corundum (alumina), F–C defect pair (FO–CAl), charge +2, C1 symmetry, local vibrational mode: the 3rd highest of 3, mostly of atoms other than the defect's C and F | DFT-r2SCAN (remark: its lab check passed, but had no case like this) | harmonic wavenumber: 1043 cm-1
sublimation Ga2(C7H13N2)2(Me)4(s) → Ga2(C7H13N2)2(Me)4(g) (C7H13N2 has SMILES CC(C)[N-]C1=NCCC1), hypothetical molecular crystal isostructural with its aluminum counterpart, space group P21/c, 2 formula units per primitive cell | rev-vdW-DF2 (remark: this method missed its lab check on differences between like compounds; probably too high, as the crystal has no thermal expansion or disorder) | sublimation entropy at 298 K and 1 bar: 252 J/(mol K)
ScGe2 in Cmcm, r2SCAN structure, axes c < a < b | HSE06 + Boltzmann transport with a constant mean free path (remark: the same calculation in r2SCAN missed its lab check; so anisotropic that a polycrystal's value can lie far from the mean) | apparent carrier density from the size of the mean Hall coefficient at 295 K: 3.14 ×10²² cm⁻³ | Hall mobility at 295 K per nm of mean free path: 1.55 cm²/(V s)
isolated neutral Al–La atom pair, lowest electronic state found, head-on collision, vs. center-of-mass energy | scalar-relativistic PBE0 (remark: not checked against measurements) | distance of closest approach (at 1 eV): 2.050 Å | distance of closest approach (at 3 eV): 1.910 Å | distance of closest approach (at 10 eV): 1.675 Å | distance of closest approach (at 30 eV): 1.415 Å | distance of closest approach (at 100 eV): 1.088 Å | distance of closest approach (at 300 eV): 0.794 Å
PbTe (lead telluride) in Fm-3m, decohesion between adjacent (100) planes, cleaved between atomic layers 3.27 Å apart, each surface terminated by both Pb and Te | PBEsol on rescaled r²SCAN geometries (remark: not checked against measurements) | relaxed work of separation (both faces together, in the 1×1 cell): 0.492 J/m² | rigid work of separation (both faces together, unrelaxed): 0.580 J/m² | peak traction (in rigid separation, estimated at r2SCAN's peak opening): 4.62 GPa
aqueous [MgF(OH)(H2O)4] complex, geometry: octahedral, multiplicity: 1 | B3LYP-D4/C-PCM with 12 explicit outer waters | mean bond length from Mg to F: 1.991 Å | mean bond length from Mg to hydroxide: 2.049 Å | mean bond length from Mg to water: 2.126 Å | number of hydrogen bonds donated to the outer waters: 8 | number of hydrogen bonds accepted from the outer waters: 5
rhombohedral Sb2Te3 in R-3m, interstitial O, with the pure elements as reservoirs | rev-vdW-DF2 with HSE06 band edges (remark: an unsure finite-size correction; a lower state may be missing; not checked against measurements) | formation energy with Fermi level in mid gap: -1.11 eV | most stable charge with Fermi level in mid gap: -2 e
freestanding HfO2 membrane with (-101) faces and 8 cation layers, derived from the monoclinic P21/c polymorph, ε∥ = -1.5% (biaxial), no surface passivation | r²SCAN+rVV10 (remark: not checked against measurements) | spacing between cation layers 1 and 2 (counted from the surface, mean of both faces): 1.895 Å | spacing between cation layers 2 and 3 (counted from the surface, mean of both faces): 2.036 Å | spacing between cation layers 3 and 4 (counted from the surface, mean of both faces): 2.037 Å | spacing between cation layers 4 and 5 (counted from the surface, mean of both faces): 2.001 Å
substrate-free ZrO2 film with a thickness of 6 cation layers, cut parallel to the (001) plane of the polar Pca21 crystal, polar axis c, each side gains 3 H2O for every 27 Å² cell, face names follow the film's polarization when cut | LDA on r²SCAN+rVV10 geometries (remark: not checked against measurements; the film left that phase as it relaxed, and what it became depends on the search) | excess energy per surface area (mean of both faces, relative to the crystal and free H2O at 0 K): -1.115 J/m² | energy relative to the bulk monoclinic (P21/c) phase and free H2O at 0 K: -269.6 meV per cation
D024 ZrPd3 in P63/mmc, r2SCAN structure | PBEsol + Boltzmann transport with a constant mean free path (remark: the same calculation in r2SCAN missed its lab check) | apparent carrier density from the size of the mean Hall coefficient at 295 K: 1.25 ×10²² cm⁻³ | Hall mobility at 295 K per nm of mean free path: 1.41 cm²/(V s)
(2×1) Ge(100) with one hydrogen atom chemisorbed on each atom of the surface dimers, etch step (*Ge)2(*GeH)GeF + HF(g) → (*Ge)(*GeH)GeF2 + *GeH (HF breaking the Ge-Ge back bond), A_cell = 1.28 nm² | RPBE//r²SCAN+rVV10 (remark: r2SCAN+rVV10 missed its lab check on barriers) | activation barrier (from the adsorbed state): 1.71 eV | transition-state energy (relative to the separated reactants): 1.51 eV | reverse barrier: 1.08 eV
diamond cubic Si in Fd-3m, interstitial Si, charge -1, spin 1/2, about C2v symmetry, nucleus: Si with 4 Si at 2.34 to 2.35 Å, 3.98 Å from the atom with the most spin, mean of 4 alike | DD-PBE0 on HSE06 geometries (remark: probably depends on the cell's size; sensitive to the k-mesh; the isotropic part lacks core polarization) | isotropic ²⁹Si hyperfine coupling a: -38.1 MHz | axial ²⁹Si hyperfine coupling b (A∥ = a + 2b): -0.44 MHz
In,Ta co-doped antipolar orthorhombic Pbca ZrO2 with 3.12% In and 3.12% Ta on the cation sites, zero stress, one Zr30InTaO64 special quasirandom structure (SQS) | r²SCAN+rVV10 | volume per cation site: 33.58 Å³
AlN (wurtzite), Zn content 8.33% and Si content 8.33% of cation sites, (0001) layer biaxially strained by +1%, one Al40Zn4Si4N48 quasirandom cell, no configurational averaging | r²SCAN+rVV10 | density: 3.491 g/cm³ | effective polar phonon frequency (perpendicular to c): 640 cm-1 | effective polar phonon frequency (along c): 596 cm-1
CrB-type HfPt, crystal structure from r2SCAN, cell edges a, c, b in order of increasing length | DFT-HSE06 (remark: the lattice has imaginary phonons at 295 K in one or more functionals) | mean Fermi velocity: 6.38 ×10⁵ m/s
H-covered InP(001)-2×2, reaction Ga(C2H5)3(g) + H* → Ga(C2H5)2* + C2H6(g) (exchange with a surface group; the molecule's C atom bonds to the surface group's H atom, and the rest of the molecule stays on the surface) at a surface P atom, one H on each dimer, 1.39 nm² cell | RPBE//r²SCAN+rVV10 (remark: not checked against measurements; includes a rearrangement after desorption) | desorption energy of the gaseous product: -0.69 eV
a-SiO2, one Ar atom, at one cell's limiting aperture, a ring window of 7 Si and 7 O atoms, centered 2.08 Å from the closest atom of the undeformed glass, nearest contact Ar–O 2.70 Å | r²SCAN+rVV10 (remark: a learned potential made the glass) | length of the hop over the barrier: 5.0 Å | largest net move of an atom of the glass in the hop over the barrier: 0.5 Å | barrier of that single hop from its shallower side (at coarser settings): 0.78 eV | barrier of that single hop from its deeper side (at coarser settings): 1.02 eV
bond scission of adsorbed HCN that gives CN* and H* on ruthenium (10-15) | optB88-vdW//rev-vdW-DF2 (remark: the same calculation in rev-vdW-DF2 missed its lab check) | activation barrier from the adsorbed reactant: 0.38 eV | energy of the transition state relative to the gas-phase reactant: -2.12 eV
In-Ga-Zn oxide (amorphous, 2:1:2 metal atomic ratio), O atom (bonded to 2 In and 1 Zn; 3.24 Å from the defect) at an O vacancy (charge 0; the missing O was bonded to 1 In, 1 Ga and 1 Zn; nearest metals Zn at 1.7 Å, In at 1.8 Å, Ga at 2.4 Å, Zn at 2.9 Å and In at 3.2 Å) | HSE06 on r²SCAN geometries (remark: such values missed their lab check; a learned potential made the glass) | quadrupole coupling C_Q of ¹⁷O: 5.92 MHz
bare (110)-oriented tungsten surface, surface W atom (bonded to 10 W, and to N of the adsorbate; 0.1 Å above the adsorbate-free surface's top heavy atom) beside intact adsorbed SiMe3(NMe2), adsorbed at a surface density of 0.88 × 10¹⁴ per cm² | r²SCAN on r²SCAN+rVV10 geometries | Bader charge of W (ground state): 0.19 e | Bader charge of W (with the core hole, counting its charge): -0.39 e
bare CoSi2(111), ending in a Si-Co-Si trilayer, surface Si atom (bonded to 3 Co and 3 Si, and to C of the adsorbate; level with the adsorbate-free surface's top heavy atom) beside reacted AlMe2(OiPr) (split into C4H10AlO (on Co and Si) and CH3 (on Si)), coverage 0.91 per nm² | RPBE ΔSCF on r²SCAN+rVV10 geometries (remark: its lab check passed, but had no case like this; other products may be lower) | core-level Si 2p3/2 binding energy (from the Fermi level, calibrated to one measured line): 99.11 eV | core-level Si 2p3/2 binding-energy shift (relative to the substrate's own line): -0.38 eV
single Ir atom on freestanding monolayer 1H-MoS2 with one Mo and three adjacent S atoms removed from the upper face | RPBE on r²SCAN+rVV10 geometries (remark: the same calculation in r2SCAN+rVV10 missed its lab check) | binding energy (at its deepest site, against the free atom, positive if bound): 7.19 eV | energy relative to an adatom on the pristine sheet (at its deepest site): -4.75 eV
rock salt titanium carbide in Fm-3m, Mn substitutional on Ti (MnTi) | DFT-r2SCAN (remark: not checked against measurements) | relaxation volume: -2.6 Å³ | local moment on the solute: 2.6 μB | change in the total moment from the defect: 2.7 μB | slope of the formation energy with tensile biaxial strain in the (001) plane: 65 meV/% | slope of the formation energy with tensile strain under uniaxial stress along [100]: 26 meV/%
m-HfO2 (space group P21/c) with uncompensated oxygen vacancies at 6.25% of oxygen sites, fully relaxed Hf32O60 supercell | DFT-r2SCAN (remark: not checked against measurements) | energy relative to the polar Pca21 phase: -47.3 meV per formula unit